Computed values

crystal & space group & system & theory & remark & result \\
\hline
Nb2Se & C2/m & r2SCAN structure, axes b < c < a & r²SCAN & - & product ρλ of resistivity and mean free path (constant mean free path, from the conductivity's mean over directions) 25.6 ×10⁻¹⁶ Ω m² \\
TaPtTe5 & Cmcm & r2SCAN structure, axes a < b < c & GGA-PBEsol & without dispersion, so weakly bound layers or chains may lie too far apart & product ρλ of resistivity and mean free path (constant mean free path, along a) 24.1 ×10⁻¹⁶ Ω m²; product ρλ of resistivity and mean free path (constant mean free path, along b) 404 ×10⁻¹⁶ Ω m²; product ρλ of resistivity and mean free path (constant mean free path, along c) 33.2 ×10⁻¹⁶ Ω m²; product ρλ of resistivity and mean free path (constant mean free path, from the conductivity's mean over directions) 40.5 ×10⁻¹⁶ Ω m² \\
Bi2Ir2O7 & Fd-3m & r2SCAN structure & r²SCAN & - & product ρλ of resistivity and mean free path (constant mean free path) 22.6 ×10⁻¹⁶ Ω m² \\
CsCl-type TiOs & - & r2SCAN structure & r²SCAN & - & product ρλ of resistivity and mean free path (constant mean free path) 21.9 ×10⁻¹⁶ Ω m² \\
Ta3Al2C & P4132 & r2SCAN structure & r²SCAN & - & product ρλ of resistivity and mean free path (constant mean free path) 33.9 ×10⁻¹⁶ Ω m² \\
NbO & Pm-3m & r2SCAN structure & r²SCAN & - & product ρλ of resistivity and mean free path (constant mean free path) 11.2 ×10⁻¹⁶ Ω m² \\
AuCu3-type LaSn3 & - & r2SCAN structure & r²SCAN & - & product ρλ of resistivity and mean free path (constant mean free path) 9.54 ×10⁻¹⁶ Ω m² \\
Hf3Si2 & P4/mbm & r2SCAN structure & r2SCAN+SOC & - & product ρλ of resistivity and mean free path (constant mean free path, along a) 17.7 ×10⁻¹⁶ Ω m²; product ρλ of resistivity and mean free path (constant mean free path, along c) 11.7 ×10⁻¹⁶ Ω m²; product ρλ of resistivity and mean free path (constant mean free path, from the conductivity's mean over directions) 15.2 ×10⁻¹⁶ Ω m² \\
MgOs3B4 & Cmcm & r2SCAN structure, axes a < c < b & r²SCAN & - & product ρλ of resistivity and mean free path (constant mean free path, along a) 16.5 ×10⁻¹⁶ Ω m²; product ρλ of resistivity and mean free path (constant mean free path, along b) 51.2 ×10⁻¹⁶ Ω m²; product ρλ of resistivity and mean free path (constant mean free path, along c) 10.6 ×10⁻¹⁶ Ω m²; product ρλ of resistivity and mean free path (constant mean free path, from the conductivity's mean over directions) 17.2 ×10⁻¹⁶ Ω m² \\
CaPdCd2 & Pnma & r2SCAN structure, axes c < a < b & LAK & - & product ρλ of resistivity and mean free path (constant mean free path, along a) 15.8 ×10⁻¹⁶ Ω m²; product ρλ of resistivity and mean free path (constant mean free path, along b) 13.9 ×10⁻¹⁶ Ω m²; product ρλ of resistivity and mean free path (constant mean free path, along c) 19.4 ×10⁻¹⁶ Ω m²; product ρλ of resistivity and mean free path (constant mean free path, from the conductivity's mean over directions) 16.1 ×10⁻¹⁶ Ω m² \\
B2 YRh & - & r2SCAN structure & HSE06 & - & product ρλ of resistivity and mean free path (constant mean free path) 14.9 ×10⁻¹⁶ Ω m² \\
Pt7Cu & Fm-3m & - & TASK & not checked against measurements & product ρλ of resistivity and mean free path (constant mean free path) 5.04 ×10⁻¹⁶ Ω m² \\
ScIr3Si7 & R-3c & r2SCAN structure & LAK & its Fermi surface is small, so slight doping could change this greatly & product ρλ of resistivity and mean free path (constant mean free path, along a) 287 ×10⁻¹⁶ Ω m²; product ρλ of resistivity and mean free path (constant mean free path, along c) 398 ×10⁻¹⁶ Ω m²; product ρλ of resistivity and mean free path (constant mean free path, from the conductivity's mean over directions) 316 ×10⁻¹⁶ Ω m² \\
Pd5TlP & P4/mmm & r2SCAN structure & GGA-PBEsol & - & product ρλ of resistivity and mean free path (constant mean free path, along a) 41.2 ×10⁻¹⁶ Ω m²; product ρλ of resistivity and mean free path (constant mean free path, along c) 22.5 ×10⁻¹⁶ Ω m²; product ρλ of resistivity and mean free path (constant mean free path, from the conductivity's mean over directions) 32.3 ×10⁻¹⁶ Ω m² \\
YIr2Si2 & P4/nmm & r2SCAN structure & GGA-PBEsol & - & product ρλ of resistivity and mean free path (constant mean free path, along a) 11.8 ×10⁻¹⁶ Ω m²; product ρλ of resistivity and mean free path (constant mean free path, along c) 40.2 ×10⁻¹⁶ Ω m²; product ρλ of resistivity and mean free path (constant mean free path, from the conductivity's mean over directions) 15.4 ×10⁻¹⁶ Ω m² \\
Li2MgIn & Fm-3m & - & r²SCAN & not checked against measurements & product ρλ of resistivity and mean free path (constant mean free path) 11.6 ×10⁻¹⁶ Ω m² \\
BaPtIn2 & Cmcm & r2SCAN structure, axes a < c < b & HSE06 & - & product ρλ of resistivity and mean free path (constant mean free path, along a) 23.2 ×10⁻¹⁶ Ω m²; product ρλ of resistivity and mean free path (constant mean free path, along b) 24.5 ×10⁻¹⁶ Ω m²; product ρλ of resistivity and mean free path (constant mean free path, along c) 19.4 ×10⁻¹⁶ Ω m²; product ρλ of resistivity and mean free path (constant mean free path, from the conductivity's mean over directions) 22.1 ×10⁻¹⁶ Ω m² \\
YAgSi & P-62m & r2SCAN structure & HSE06 & - & product ρλ of resistivity and mean free path (constant mean free path, along a) 191 ×10⁻¹⁶ Ω m²; product ρλ of resistivity and mean free path (constant mean free path, along c) 65.5 ×10⁻¹⁶ Ω m²; product ρλ of resistivity and mean free path (constant mean free path, from the conductivity's mean over directions) 117 ×10⁻¹⁶ Ω m² \\
YRhB4 & Pbam & r2SCAN structure, axes c < a < b & r2SCAN+SOC & - & product ρλ of resistivity and mean free path (constant mean free path, along a) 23.9 ×10⁻¹⁶ Ω m²; product ρλ of resistivity and mean free path (constant mean free path, along b) 20.7 ×10⁻¹⁶ Ω m²; product ρλ of resistivity and mean free path (constant mean free path, along c) 36.7 ×10⁻¹⁶ Ω m²; product ρλ of resistivity and mean free path (constant mean free path, from the conductivity's mean over directions) 25.6 ×10⁻¹⁶ Ω m² \\
BaCuAs & P63/mmc & r2SCAN structure & r2SCAN+SOC & without dispersion, so weakly bound layers or chains may lie too far apart; its Fermi surface is small, so slight doping could change this greatly; it has a gap, or nearly one, in some functional, so may be no metal & product ρλ of resistivity and mean free path (constant mean free path, along a) 213 ×10⁻¹⁶ Ω m²; product ρλ of resistivity and mean free path (constant mean free path, along c) 437 ×10⁻¹⁶ Ω m²; product ρλ of resistivity and mean free path (constant mean free path, from the conductivity's mean over directions) 257 ×10⁻¹⁶ Ω m² \\
MoPt2Si3 & Pmc21 & r2SCAN structure, axes a < c < b & GGA-PBEsol & - & product ρλ of resistivity and mean free path (constant mean free path, along a) 20.4 ×10⁻¹⁶ Ω m²; product ρλ of resistivity and mean free path (constant mean free path, along b) 53.2 ×10⁻¹⁶ Ω m²; product ρλ of resistivity and mean free path (constant mean free path, along c) 18.9 ×10⁻¹⁶ Ω m²; product ρλ of resistivity and mean free path (constant mean free path, from the conductivity's mean over directions) 24.8 ×10⁻¹⁶ Ω m² \\
CaIrSn2 & Cmcm & r2SCAN structure, axes a < c < b & HSE06 & - & product ρλ of resistivity and mean free path (constant mean free path, along a) 15.4 ×10⁻¹⁶ Ω m²; product ρλ of resistivity and mean free path (constant mean free path, along b) 28.8 ×10⁻¹⁶ Ω m²; product ρλ of resistivity and mean free path (constant mean free path, along c) 20.0 ×10⁻¹⁶ Ω m²; product ρλ of resistivity and mean free path (constant mean free path, from the conductivity's mean over directions) 20.0 ×10⁻¹⁶ Ω m² \\
α-ThSi2-type LaSi2 & I41/amd & - & LAK & not checked against measurements & product ρλ of resistivity and mean free path (constant mean free path, along a) 14.2 ×10⁻¹⁶ Ω m²; product ρλ of resistivity and mean free path (constant mean free path, along c) 15.8 ×10⁻¹⁶ Ω m²; product ρλ of resistivity and mean free path (constant mean free path, averaged over directions) 14.7 ×10⁻¹⁶ Ω m² \\
OsAl & Pm-3m & - & r²SCAN & not checked against measurements & product ρλ of resistivity and mean free path (constant mean free path) 5.58 ×10⁻¹⁶ Ω m² \\
Au3Cd5 & I4/mcm & r2SCAN structure & GGA-PBEsol & - & product ρλ of resistivity and mean free path (constant mean free path, along a) 23.5 ×10⁻¹⁶ Ω m²; product ρλ of resistivity and mean free path (constant mean free path, along c) 20.9 ×10⁻¹⁶ Ω m²; product ρλ of resistivity and mean free path (constant mean free path, from the conductivity's mean over directions) 22.5 ×10⁻¹⁶ Ω m² \\
Cu2Al3 & P-3m1 & - & RPBE & not checked against measurements & product ρλ of resistivity and mean free path (constant mean free path, along a) 12.2 ×10⁻¹⁶ Ω m²; product ρλ of resistivity and mean free path (constant mean free path, along c) 13.4 ×10⁻¹⁶ Ω m²; product ρλ of resistivity and mean free path (constant mean free path, averaged over directions) 12.6 ×10⁻¹⁶ Ω m² \\
LaZn5 & P6/mmm & r2SCAN structure & r2SCAN+SOC & - & product ρλ of resistivity and mean free path (constant mean free path, along a) 19.9 ×10⁻¹⁶ Ω m²; product ρλ of resistivity and mean free path (constant mean free path, along c) 14.0 ×10⁻¹⁶ Ω m²; product ρλ of resistivity and mean free path (constant mean free path, from the conductivity's mean over directions) 17.4 ×10⁻¹⁶ Ω m² \\
polarite (Pd2PbBi) & - & r2SCAN structure, axes b < a < c & GGA-PBEsol & - & product ρλ of resistivity and mean free path (constant mean free path, along a) 18.8 ×10⁻¹⁶ Ω m²; product ρλ of resistivity and mean free path (constant mean free path, along b) 17.9 ×10⁻¹⁶ Ω m²; product ρλ of resistivity and mean free path (constant mean free path, along c) 23.6 ×10⁻¹⁶ Ω m²; product ρλ of resistivity and mean free path (constant mean free path, from the conductivity's mean over directions) 19.8 ×10⁻¹⁶ Ω m² \\
ScGe2 & Cmcm & r2SCAN structure, axes c < a < b & GGA-PBEsol & - & product ρλ of resistivity and mean free path (constant mean free path, along a) 12.7 ×10⁻¹⁶ Ω m²; product ρλ of resistivity and mean free path (constant mean free path, along b) 19.3 ×10⁻¹⁶ Ω m²; product ρλ of resistivity and mean free path (constant mean free path, along c) 9.47 ×10⁻¹⁶ Ω m²; product ρλ of resistivity and mean free path (constant mean free path, from the conductivity's mean over directions) 12.7 ×10⁻¹⁶ Ω m² \\
NiBi2 & C2/m & r2SCAN structure, axes b < c < a & LAK & - & product ρλ of resistivity and mean free path (constant mean free path, from the conductivity's mean over directions) 17.9 ×10⁻¹⁶ Ω m² \\
LuOs2Si2 & I4/mmm & r2SCAN structure & GGA-PBEsol & - & product ρλ of resistivity and mean free path (constant mean free path, along a) 13.1 ×10⁻¹⁶ Ω m²; product ρλ of resistivity and mean free path (constant mean free path, along c) 9.47 ×10⁻¹⁶ Ω m²; product ρλ of resistivity and mean free path (constant mean free path, from the conductivity's mean over directions) 11.6 ×10⁻¹⁶ Ω m² \\
ZrNiAl & P-62m & r2SCAN structure & LAK & - & product ρλ of resistivity and mean free path (constant mean free path, along a) 125 ×10⁻¹⁶ Ω m²; product ρλ of resistivity and mean free path (constant mean free path, along c) 9.09 ×10⁻¹⁶ Ω m²; product ρλ of resistivity and mean free path (constant mean free path, from the conductivity's mean over directions) 23.8 ×10⁻¹⁶ Ω m² \\